Simulation summary

an adlayer of CHC on Ru(10-11), 0.93 nm² cell
functional: rev-vdW-DF2
average formation energy per adsorbed species at 7.6 per square nanometre, relative to CH₄ and H₂ in the gas phase: 1.93 eV
average formation energy per adsorbed species at 8.6 per square nanometre, relative to CH₄ and H₂ in the gas phase: 2.28 eV
average formation energy per adsorbed species at 9.7 per square nanometre, relative to CH₄ and H₂ in the gas phase: 2.55 eV

N,N'-dimethylacetamidinate (Me-amd) adlayer on Co/Si-terminated CoSi₂(110), 1.21 nm² cell, Me-amd: N,N'-dimethylacetamidinate
functional: optB88-vdW//rev-vdW-DF2
remark: not checked against measurements; the surface itself rearranges; a forced packing, past saturation
average formation energy per adsorbate at a coverage of 4.1 nm⁻², relative to gas-phase CH₄, NH₃ and H₂: 3.58 eV

atomic hydrogen overlayer on the Si/Ti-terminated (131) surface of C54-phase TiSi₂ (a < b < c setting), periodic surface cell of 1.11 square nanometres
functional: RPBE//rev-vdW-DF2
remark: not checked against measurements
adlayer formation energy per adsorbate at 16.3/nm², with gas-phase H₂ as the reference state: -0.02 eV

overlayer of CN on the Si-terminated hexagonal MoSi₂(10-11) surface, periodic surface cell of 1.07 square nanometres
functional: optB88-vdW//rev-vdW-DF2
remark: not checked against measurements; the surface itself rearranges
average formation energy per adsorbate at a coverage of 0.9 nm⁻², relative to gas-phase CH₄, NH₃ and H₂: 1.79 eV
average formation energy per adsorbate at a coverage of 3.7 nm⁻², relative to gas-phase CH₄, NH₃ and H₂: 2.07 eV
average formation energy per adsorbate at a coverage of 5.6 nm⁻², relative to gas-phase CH₄, NH₃ and H₂: 2.18 eV
average formation energy per adsorbate at a coverage of 7.5 nm⁻², relative to gas-phase CH₄, NH₃ and H₂: 2.20 eV
average formation energy per adsorbate at a coverage of 8.4 nm⁻², relative to gas-phase CH₄, NH₃ and H₂: 2.21 eV

adlayer of IrCp on Ir(211), periodic surface cell of 1.82 square nanometres
functional: r2SCAN+rVV10//rev-vdW-DF2
remark: not checked against measurements; a forced packing, past saturation
adsorbate formation energy averaged over the layer, 4.9 nm⁻², with chemical potentials set by Ir(s), CH₄(g) and H₂(g): 5.82 eV

an adlayer of SiCl on Rh(211), 1.07 nm² cell
functional: RPBE//rev-vdW-DF2
remark: the surface itself rearranges; a forced packing, past saturation
average formation energy per adsorbate at a coverage of 12.2 nm⁻², relative to gas-phase SiH₄, HCl and H₂: -1.37 eV

Si-covered Mo(111) surface (atomic Si adlayer), periodic surface cell of 1.2 square nanometres
functional: RPBE//rev-vdW-DF2
average formation energy per adsorbed species at 17.5 per square nanometre, relative to SiH₄ and H₂ in the gas phase: -0.65 eV

an adlayer of OH on Ni-terminated δ-Ni2Si(100) (axes b < a < c), 1.05 nm² cell
functional: rev-vdW-DF2
remark: not checked against measurements; the surface itself rearranges; at best metastable in rev-vdW-DF2
average formation energy per adsorbed species at 12.4 per square nanometre, relative to H₂O and H₂ in the gas phase: -0.34 eV

SiH₃ adlayer on Si-terminated TaSi₂(10-12), periodic surface cell of 1.53 square nanometres
functional: RPBE//rev-vdW-DF2
remark: not checked against measurements; at best metastable in rev-vdW-DF2
average formation energy per adsorbed species at 6.5 per square nanometre, relative to SiH₄ and H₂ in the gas phase: -0.11 eV